Computed values

Q: What does HSE give for N on Ga's site in wurtzite GaN [P63mc] (charge +3, spin 1/2, about Cs symmetry, nucleus: Ga with 4 N at 1.93 to 1.95 Å, 1.95 Å from the atom with the most spin) (remark: the isotropic part lacks core polarization)?
A: The gallium-69 contact hyperfine constant is -95.0 MHz and the anisotropic part (A∥ − a_iso)/2 of the ⁶⁹Ga hyperfine interaction is 3.50 MHz.